DFT results

Task: estimate the LAK on r2SCAN geometries result for an H atom (neighbours In at 1.83 Å (which has 4 O); nearest O at 2.66 and 2.69 Å) at interstitial H (charge -1; as H on metal; nearest metals In at 1.8 Å, In at 3.0 Å, Ga at 3.1 Å, Ga at 3.2 Å and Ga at 3.2 Å) in amorphous 1:4:1 indium-gallium-zinc oxide (remark: such values missed their lab check, which had only other elements; a learned potential made the glass; usually not the lowest form at this charge; includes a lasting rearrangement of the glass).
Answer: ²H C_Q 0.043 MHz and EFG asymmetry parameter η 0.06

Q: What does LAK on r2SCAN geometries give for an H atom (neighbours In at 1.75 Å (which has 4 O); nearest O at 2.56 and 2.69 Å) at an O vacancy with one H 2.8 Å away (charge -1; as H on metal; the missing O was bonded to 4 In; the metals nearest to the vacant site are In at 1.8 Å, In at 2.1 Å, In at 2.1 Å, In at 2.6 Å and In at 3.7 Å) in In$_{2}$O$_{3}$ with an amorphous structure (remark: such values missed their lab check, which had only other elements; a learned potential made the glass; it may ionize in a larger cell; metals trap two of the electrons, and in HSE06 such forms are almost never as stable as charge +1)?
A: The ²H C_Q is 0.057 MHz and the EFG asymmetry parameter η is 0.11.

Q: What does DFT-r2SCAN give for an H atom (of a hydroxyl; nearest O at 0.982 and 1.88 Å; its O has Ga at 1.90 Å (which has 4 O), Ga at 2.04 Å (5 O)) at interstitial H (charge +1; as a hydroxyl; nearest metals Ga at 2.3 Å, Ga at 2.4 Å, Ga at 2.6 Å, Zn at 2.6 Å and Ga at 3.1 Å) in a-GaZnO (Ga:Zn = 5:1) (remark: such values missed their lab check, which had only other elements; a learned potential made the glass)?
A: The ²H C_Q is 0.240 MHz and the EFG asymmetry parameter η is 0.10.

Task: estimate the HSE06 on r2SCAN geometries result for an H atom (of a hydroxyl; nearest O at 0.984 and 1.98 Å; its O has Zn at 1.96 Å (which has 3 O), Zn at 2.13 Å (4 O), Zn at 2.25 Å (4 O)) at an O vacancy holding two H (charge +2; as one H on metal and a hydroxyl; the missing O was bonded to 1 Ga and 2 Zn; nearest metals Ga at 1.7 Å, Zn at 2.1 Å, Zn at 2.1 Å, Zn at 2.9 Å and Zn at 3.8 Å) in a-GaZnO (Ga:Zn = 1:1) (remark: such values missed their lab check, which had only other elements; a learned potential made the glass).
Answer: ²H C_Q 0.243 MHz and EFG asymmetry parameter η 0.02

Q: What does LAK on r2SCAN geometries give for an H atom (of a hydroxyl; nearest O at 0.992 and 1.79 Å; its O has Zn at 2.02 Å (which has 4 O), In at 2.18 Å (6 O), In at 2.37 Å (6 O)) at interstitial H (charge +1; as a hydroxyl; nearest metals Zn at 2.4 Å, In at 2.6 Å, In at 2.7 Å, In at 3.0 Å and In at 3.1 Å) in a-InZnO (In:Zn = 5:1) (remark: such values missed their lab check, which had only other elements; a learned potential made the glass)?
A: The ²H C_Q is 0.212 MHz and the EFG asymmetry parameter η is 0.07.

Task: estimate the DFT-r2SCAN result for an H atom (neighbours Ga at 1.64 Å (which has 4 O), Ga at 1.73 Å (4 O); nearest O at 2.33 and 2.53 Å) at an O vacancy holding one H (charge -1; as H on metal; the missing O was bonded to 3 Ga; nearest metals Ga at 1.5 Å, Ga at 2.0 Å, Zn at 2.7 Å, Ga at 2.8 Å and Zn at 3.4 Å) in a-GaZnO (Ga:Zn = 2:1) (remark: such values missed their lab check, which had only other elements; a learned potential made the glass; metals trap two of the electrons).
Answer: ²H C_Q 0.081 MHz and EFG asymmetry parameter η 0.28

Q: What does DFT-r2SCAN give for an H atom (neighbours Ga at 1.56 Å (which has 3 O), In at 2.29 Å (5 O); nearest O at 2.69 and 2.73 Å) at an O vacancy holding one H (charge +1; as H on metal; the missing O was bonded to 1 In and 2 Ga; nearest metals Ga at 1.8 Å, In at 2.3 Å, Ga at 3.0 Å, Ga at 3.6 Å and Ga at 3.7 Å) in a-InGaO (In:Ga = 1:5) (remark: such values missed their lab check, which had only other elements; a learned potential made the glass; includes a lasting rearrangement of the glass)?
A: The ²H C_Q is 0.080 MHz and the EFG asymmetry parameter η is 0.13.

Q: What does LAK on r2SCAN geometries give for an H atom (neighbours Zn at 1.62 Å (which has 3 O), Zn at 1.71 Å (3 O); nearest O at 2.42 and 2.97 Å) at an O vacancy holding one H (charge +1; as H on metal; the missing O was bonded to 4 Zn; nearest metals Zn at 1.9 Å, Zn at 2.0 Å, Zn at 2.1 Å, Zn at 3.1 Å and Zn at 3.1 Å) in a-InZnO (In:Zn = 1:5) (remark: such values missed their lab check, which had only other elements; a learned potential made the glass)?
A: The ²H C_Q is 0.061 MHz and the EFG asymmetry parameter η is 0.56.

Task: estimate the HSE06 on r2SCAN geometries result for an H atom (neighbours In at 1.80 Å (which has 4 O), In at 1.87 Å (5 O); nearest O at 2.81 and 2.88 Å) at an O vacancy holding one H (charge +1; as H on metal; the missing O was bonded to 3 In; nearest metals In at 1.7 Å, In at 2.0 Å, In at 3.3 Å, Zn at 3.5 Å and In at 3.6 Å) in a-InZnO (In:Zn = 2:1) (remark: such values missed their lab check, which had only other elements; a learned potential made the glass; includes a lasting rearrangement of the glass).
Answer: ²H C_Q 0.086 MHz and EFG asymmetry parameter η 0.11

Q: What does HSE06 on r2SCAN geometries give for an H atom (of a hydroxyl; nearest O at 0.993 and 1.56 Å; its O has Zn at 1.91 Å (which has 4 O), Zn at 2.01 Å (4 O), Zn at 2.09 Å (5 O)) at interstitial H (charge +1; as a hydroxyl; nearest metals Ga at 2.3 Å, Zn at 2.4 Å, Zn at 2.4 Å, Ga at 2.7 Å and Zn at 2.7 Å) in amorphous 1:3:2 indium-gallium-zinc oxide (remark: such values missed their lab check, which had only other elements; a learned potential made the glass)?
A: The ²H C_Q is 0.197 MHz and the EFG asymmetry parameter η is 0.08.

Q: What does HSE06 on r2SCAN geometries give for an H atom (of a hydroxyl; nearest O at 0.966 and 3.04 Å; its O has Zn at 1.98 Å (which has 4 O), Zn at 2.10 Å (3 O), In at 2.54 Å (6 O)) at interstitial H (charge -1; as a hydroxyl; nearest metals Zn at 2.6 Å, Zn at 2.7 Å, In at 3.0 Å, Ga at 3.5 Å and In at 3.8 Å) in amorphous InGaZnO4 of low density (4.75 g/cm³) (remark: such values missed their lab check, which had only other elements; a learned potential made the glass; the structure isn't a minimum in HSE06; metals trap two of the electrons, and in HSE06 such forms are almost never as stable as charge +1; includes a lasting rearrangement of the glass)?
A: The ²H C_Q is 0.306 MHz and the EFG asymmetry parameter η is 0.02.

Q: What does HSE06 on r2SCAN geometries give for an H atom (of a hydroxyl; nearest O at 0.971 and 2.31 Å; its O has In at 2.18 Å (which has 5 O), In at 2.22 Å (6 O), In at 2.55 Å (6 O)) at interstitial H (charge +1; as a hydroxyl; nearest metals In at 2.6 Å, In at 2.7 Å, In at 2.7 Å, Zn at 2.9 Å and Ga at 2.9 Å) in amorphous 5:1:6 indium-gallium-zinc oxide (remark: such values missed their lab check, which had only other elements; a learned potential made the glass; includes a lasting rearrangement of the glass)?
A: The ²H C_Q is 0.289 MHz and the EFG asymmetry parameter η is 0.03.